According to HSE06-D3(BJ)//r²SCAN+rVV10, the etch step (*O)(*Si)(*SiH)SiF + HF(g) + H2O(g) → (*O)(*SiH)SiF2 + *SiH + H2O(g) (HF breaking the Si-Si back bond, with H2O as the proton's relay; O inserted in one of its back bonds) on Si(100)(2×1) with two H atoms per dimer (one on each Si) (in-plane cell area of 1.18 nm²) (remark: its k-points omit Γ, so the gap may be too wide) has a calculated gap between the highest occupied and lowest unoccupied levels of the thin slab before reaction, including surface states of 2.28 eV, an E_HOMO (slab, before reaction, vs. vacuum) of -5.82 eV, a slab conduction band minimum (CBM) including surface states, relative to vacuum, before reaction of -3.54 eV, a calculated thin-slab E_gap incl. surface states after reaction and desorption of any volatile product of 2.32 eV, a highest occupied energy level of the slab relative to vacuum after the reaction step and removal of any gaseous product of -5.91 eV and a lowest unoccupied orbital energy ε_LUMO of the slab relative to E_vac (post-step, any volatile product removed) of -3.59 eV. At the rev-vdW-DF2//r²SCAN+rVV10 level, the reaction H(g) → H(surface) on initially bare bixbyite In2O3(111) surface at hydrogen coverage of 6.8 atoms nm⁻² (cell area 1.78 nm²) (remark: not checked against measurements; a rebuilt layer, which a real surface needn't reach; electrons probably enter the slab's conduction band, so it's sensitive to the cell and method) shows an average ΔE of reaction over the coverage range from zero to the present coverage of -2.67 eV. At the optB88-vdW//PBE0-D3(BJ) level, the gas-phase reaction AlH(CH3)F → AlF + CH4 (remark: the same calculation in ωB97M-V missed its lab check on main-group barriers) shows a ΔH‡ at 298 K for one step of 313.0 kJ mol⁻¹. At the r²SCAN+rVV10 level, a surface Si atom (bonded to 2 Si and 3 Ti, and to O of the adsorbate; level with the adsorbate-free surface's top heavy atom) beside intact adsorbed acetone on bare C54-TiSi2(001) (coverage 0.64 per nm²) (remark: the thin slab distorts; the surface is metastable, as it has a lower form) shows a Si-Si bond distance of 2.55 Å, a d_min(Si–Ti) of 2.60 Å, a maximum Si–Ti bond length of 2.98 Å and a Si–O bond length to the adsorbate of 1.80 Å. According to LAK on r²SCAN geometries, phosphorus-doped Si3Ge (space group P-4m2) at a dopant concentration of 1.5×10²¹ cm⁻³ (12.5% of the germanium sites) (ordered alloy, periodically repeated neutral dopants, lattice constants fixed at the undoped r2SCAN values, no SOC) (remark: the same calculation in HSE06 missed its lab check; the sampled k-points may miss some valleys) has a Fermi level position with respect to the valence band edge (E_F − E_v) of 1.399 eV, an optical (conductivity) effective mass of electrons of 0.484 m_0 and an unscreened plasma frequency of 2.07 eV. According to CCSD(T)//ωB97X-D3(BJ), gaseous GeHF2Cl (name: chlorodifluorogermane) has a vertical ionization potential of 12.74 eV. At the r²SCAN+rVV10 level, two-layer HfSe2 with antiparallel alignment and atomic planes ordered AbC AcB from bottom to top (site letters run upward, cations lowercase and anions uppercase, external field D/ε0 measured along the upward surface normal, nuclei fixed) (remark: not checked against measurements) shows a perpendicular electronic 2D polarizability α_2D/ε_0 (slope of potential step vs. external field) of 10.25 Å. At the transition-state theory on RPBE with r²SCAN+rVV10's prefactor level, the Mo monomer on Ru(0001) with a quarter of the first-layer atoms replaced by Ti (remark: not checked against measurements; the added element's arrangement is assumed) shows a Γ_hop per path in the easiest direction at 25 °C of 3.3e-13 s⁻¹, a Γ_hop per path in the easiest direction at 100 °C of 3.6e-08 s⁻¹, a Γ_hop per path in the easiest direction at 250 °C of 0.020 s⁻¹ and a Γ_hop per path in the easiest direction at 400 °C of 31 s⁻¹.